{"compound": "SbCl5²⁻ ion in water solution", "system": "square pyramidal, singlet", "method": "ωB97M-V/SMD//B3LYP-D4 with no outer waters", "lowest Wiberg bond order from Sb to Cl": 0.44, "highest Wiberg bond order from Sb to Cl": 0.74}